amorphous In-Zn-O with In:Zn = 5:1, H atom (of a hydroxyl; nearest O at 0.982 and 1.69 Å; its O has In at 2.11 Å (which has 6 O), In at 2.25 Å (5 O), In at 2.26 Å (6 O)) at interstitial H (charge -1; as a hydroxyl; nearest metals Zn at 2.2 Å, In at 2.3 Å, In at 2.6 Å, In at 2.8 Å and In at 3.4 Å); HSE06 on r²SCAN geometries (remark: such values missed their lab check, which had only other elements; a learned potential made the glass; it may ionize in a larger cell; metals trap two of the electrons, and in HSE06 such forms are almost never as stable as charge +1); ²H quadrupolar coupling constant (C_Q) 0.238 MHz; electric-field-gradient (EFG) asymmetry η 0.04
wurtzite-phase AlN (0001) layer between two grounded Ru (0001) contacts, 8 cation planes thick, hcp Ru strained to fit the film, abrupt single-domain model, with 2/3 N added for each outermost cation at its top interface, polarized toward the top interface; PBEsol on r²SCAN+rVV10 geometries (remark: not checked against measurements; includes any change in the interface's reconstruction); energy relative to the stoichiometric interface (N2 reference at 0 K, uncorrected) -0.91 eV per N added
O vacancy near the interface of HfO2/SiO2 on Si(001) (model 2), second SiO2/HfO2 interface (3), 0.1 Å into the amorphous SiO2, mixed site with 1 Hf and 1 Si bonds; HSE06 (remark: one site in one model; shallow levels aren't counted; a nearby site is lower; a lower state of another sort isn't counted; includes a wider rearrangement of the stack); energetically favored charge state with E_F at the VBM of silicon 2 e; q at E_F = E_CBM of Si 0.00 e
cleavage of the Mo–O bond by H3PO4 in water for the MoO2(OH)-OMoO2OH cluster model of MoO3, 1 M etchant, 2 more waters treated explicitly, bond from the metal to the incoming group forms first; LC-ωPBE-D3(BJ)/SMD//B3LYP-D4 (remark: this method missed its lab check; the change with temperature is unreliable; a lower path may exist; the metal has fewer neighbors than in many solids, so may react far more easily than its film; the metal may hold too few waters; ωB97M-V's barriers on metals are below measured ones; forms with a further bridge, which can be much lower, were left out); common logarithm of the transition-state theory (TST) rate per bond per second in 1 molar etchant at 80 °C 8.2; common logarithm of the transition-state theory (TST) rate per bond per second in 1 molar etchant at 160 °C 7.1
CH3OH* on CO-precovered Ru(10-15), 8.9 CO nm⁻², A = 1.35 nm²; rev-vdW-DF2 (remark: the search may have missed a lower arrangement of the layer); shortest O-Ru distance (adsorbate O, surface Ru) 2.28 Å; largest C-H bond length inside the adsorbate 1.10 Å; C–O bond distance in the adsorbate 1.47 Å; O–H bond distance in the adsorbate 0.99 Å
reaction Cu(hfac)(vtms)* → Cu(vtms)* + hfac* on Al-terminated θ-CuAl2(001) precovered with 13.7 H per nm², 1.83 nm² cell, hfac: hexafluoroacetylacetonate, vtms: vinyltrimethylsilane, SiC5H12; harmonic transition-state theory on RPBE//rev-vdW-DF2 (remark: the surface itself rearranges; the layer rearranges into a higher form than its reference, and a lower one may exist; it may split as it lands; may include a further rebuilding of the surface; may be too fast, as any rise to the separated fragments isn't counted); log10(k_f/s⁻¹) at 200 °C 12.9; log10(k_f/s⁻¹) at 300 °C 12.9; log10(k_f/s⁻¹) at 400 °C 12.9
amorphous In-Zn-O with In:Zn = 1:5, O atom (bonded to 4 Zn; 2.52 Å from the defect) at an O vacancy holding two H (charge +2; as one H on metal and a hydroxyl; the missing O was bonded to 4 Zn; nearest metals Zn at 1.7 Å, Zn at 2.0 Å, Zn at 2.2 Å, Zn at 2.6 Å and In at 3.1 Å); r2SCAN (remark: not checked against measurements; a learned potential made the glass; includes a lasting rearrangement of the glass; without the cell's charged background, about 0.2 eV higher per unit of positive charge; with the core hole its sign may differ); initial-state ΔBE(O 1s) vs. the O mean in the defect-free film 0.19 eV; initial-state oxygen 1s core-electron binding energy minus that of the same atom without the defect 0.36 eV
aqueous cleavage of the Si-O bond of SiH2(SiH3)-OH (a cluster model of silicon) by acid hydrolysis with H3O⁺, 3 extra explicit H2O, [etchant] = 1 M, associative pathway; ωB97M-V/SMD//B3LYP-D4 (remark: this method missed its lab check; probably too high, as the hydronium must stay beside the bond); Gibbs free energy of the reactant complex relative to the separated reactants at 25 °C 29.5 kJ mol⁻¹; free energy of the adduct intermediate relative to the isolated reactants at 25 °C 48.7 kJ mol⁻¹; relative free energy of the product complex (PC) at 25 °C, with the sum of the isolated reactants set to zero 32.4 kJ mol⁻¹
aqueous cleavage of the Ti-N bond of Ti(OH)3-NHTi(OH)3 (a cluster model of the oxidised surface of a nitride of Ti) by acetic acid, 1 M etchant, 3 more waters treated explicitly, bond from the metal to the incoming group forms first; PBE0-D3(BJ)/SMD//B3LYP-D4 (remark: this method missed its lab check; the metal has fewer neighbors than in many solids, so may react far more easily than its film; the metal may hold too few waters; ωB97M-V's barriers on metals are below measured ones; forms with a further bridge, which can be much lower, were left out); Gibbs energy of activation at 25 °C taken as the largest increase from the reactants or any preceding minimum 16.2 kJ mol⁻¹; common logarithm of the transition-state theory (TST) rate per bond per second in 1 molar etchant at 25 °C 10.0
monoclinic HfO2 (P21/c, No. 14), Zr-Zr pair (Zr_Hf–Zr_Hf), total magnetization (μB): 0 for q = 0, 1 for q = -1; DD-r²SCAN (remark: such values missed their lab check); relaxation energy in charge state 0, from the equilibrium geometry of charge state -1 1.00 eV; dimensionless Huang–Rhys coupling constant S for the defect relaxing in charge state 0 from its charge -1 geometry 23; effective harmonic phonon energy of the q = 0 potential energy curve in the 0/-1 configuration coordinate diagram 37 meV; effective harmonic phonon energy of the q = -1 potential energy curve in the 0/-1 configuration coordinate diagram 34 meV
amorphous Ga-Zn-O with Ga:Zn = 1:1, O atom (neighbours Ga at 1.85 Å (which has 4 O), Ga at 1.91 Å (4 O), Zn at 2.11 Å (4 O); 1.55 Å from the defect) at an O vacancy (charge +2; the missing O was bonded to 2 Ga and 2 Zn; nearest metals Ga at 1.8 Å, Ga at 2.0 Å, Zn at 2.1 Å, Zn at 2.6 Å and Zn at 3.4 Å); HSE06 on r²SCAN geometries (remark: such values missed their lab check; a learned potential made the glass); nuclear quadrupole coupling constant C_Q of ¹⁷O 5.11 MHz; electric-field-gradient (EFG) asymmetry η 0.38
interstitial K in the Si4O5N2/Si(001) interface region, 0.3 Å into the Si from interface 2, bonded to 1 H + 2 N + 6 O at charge +1, bonded to 1 H + 2 N + 2 O + 2 Si at charge -1, Fermi level at the VBM of Si, against bcc K; r2SCAN (remark: one site in one model; its depth differs with its charge; not checked against measurements); E_f (q = +1) 0.06 eV
dissociation of adsorbed IrF6 into adsorbed IrF5 and F on B-precovered Ir(111) (21.3 B atoms per nm²), A = 1.03 nm²; r²SCAN+rVV10//rev-vdW-DF2 (remark: the same calculation in rev-vdW-DF2 missed its lab check on clean surfaces' barriers; the surface itself rearranges; the search may have missed a lower arrangement of the layer; it binds differently on the clean surface); transition-state energy relative to that on the clean surface, both referenced to the gas phase -2.45 eV
ZnInGaO4 (R3m), vacancy on O's site, ordered model, (3 Ga + 1 Zn)-coordinated O site, charge +2; HSE06 (partly with r²SCAN force constants) + T-matrix (remark: not checked against measurements; the defect's scattering is probably a little low; a charged defect's resonance can depend on the cell's size; the change in the bonds probably reaches beyond the atoms calculated; the real, disordered material conducts heat much less well; a lower structure may have been missed; this charge state may not be the stable one); f_res,min from the phonon scattering phase shifts, sharp or broad resonance 3.1 THz
calcium-doped ZnS, hexagonal BN-like polymorph with planarity enforced, 8.33% cation-site doping, fully relaxed, single Zn44Ca4S48 SQS; LDA (remark: not checked against measurements); total energy relative to the wurtzite structure 294.8 meV per formula unit
amorphous Ga2O3, O atom (bonded to 3 Ga; 3.43 Å from the defect) (the higher in coupling of 2 such) at interstitial H (charge -1; as H on metal; nearest metals Ga at 1.7 Å, Ga at 1.8 Å, Ga at 2.6 Å, Ga at 2.9 Å and Ga at 3.2 Å); HSE06 on r²SCAN geometries (remark: such values missed their lab check; a learned potential made the glass; usually not the lowest form at this charge); nuclear quadrupole coupling constant C_Q of ¹⁷O 5.16 MHz
reaction HfCp(NH)Cl2* → HfCp(NH)Cl* + Cl* on Hf/N-terminated HfN(100); r²SCAN+rVV10//rev-vdW-DF2 (remark: this method puts whole depositions too far uphill); reaction energy E_rxn, non-interacting separate adsorbates -0.21 eV
aqueous Ge(OH)-OGeOH + HF + H3O⁺ reaction (Ge–O cleavage, GeO cluster model), associative route in 1 M pre-associated etchant with 3 extra explicit solvent waters, an alternative to the lowest-lying route located; r²SCAN-D4/SMD//B3LYP-D4 (remark: this method missed its lab check; rough, as a constrained structure stands in for a saddle); Gibbs energy of activation at 25 °C taken as the largest increase from the reactants or any preceding minimum 28.7 kJ mol⁻¹
Si(111) with each top Si singly capped by OH, 2.6 OH per nm² of which are replaced by F, cell area 1.15 nm²; r²SCAN+rVV10; mean atoms-in-molecules (AIM) charge by Bader partitioning for added F with Si coordination number 1 -0.88 e; mean F-Si bond length for added F bonded to 1 Si 1.617 Å
gas-phase dissociation TeCl(OtBu)⁻ → Te(OtBu) + Cl⁻; ωB97M-V//ωB97X-D3(BJ) (remark: not checked against measurements); energy of dissociation at 0 K 1.08 eV
α-Al2O3(1-102) (initially bare) after replacement of 8.2 O/nm² with 2 F per O, reaction O(surface) + 2 HF(g) → 2 F(surface) + H2O(g), cell area 1.22 nm²; rev-vdW-DF2//r²SCAN+rVV10 (remark: not checked against measurements; a rebuilt layer, which a real surface needn't reach); mean energy of reaction for building up this coverage from zero -2.00 eV; mean ΔE_rxn from 6.6 nm⁻² up to this coverage -1.92 eV
Ba/Ta co-substituted Hf0.5Zr0.5O2 (monoclinic, P21/c) with cation fractions of 3.12% and 6.25%, respectively, fully relaxed, single Zr15Hf14Ta2BaO64 SQS; PBEsol (remark: not checked against measurements); average high-frequency dielectric constant ε_∞ 5.21
amorphous In2O3, O atom (bonded to 3 In at 2.04 to 2.18 Å), defect-free, quenched sample 7; r²SCAN with semicore states (remark: such values missed their lab check; a learned potential made the glass); nuclear quadrupole coupling constant C_Q of ¹⁷O 4.31 MHz
aqueous oxidation of the Si-Sb bond of SiH2(OH)-SbH2 (a cluster model of antimony-doped silicon) by peracetic acid with HF, microsolvated by 3 additional waters, 1 M etchant with its components preassociated, oxidation in a single step; ωB97M-V/SMD//B3LYP-D4 (remark: this method missed its lab check); gas-phase electronic contribution to the activation free energy at 25 °C 16.6 kJ mol⁻¹; solvation contribution to the Gibbs free energy of activation (implicit solvent, 25 °C) 5.9 kJ mol⁻¹; zero-point component ΔE_ZPE of the Gibbs activation energy at 25 °C -1.5 kJ mol⁻¹; thermal enthalpy contribution to the Gibbs free energy of activation at 25 °C -3.1 kJ mol⁻¹; entropy term (-TΔS) of the free energy barrier at 25 °C 58.6 kJ mol⁻¹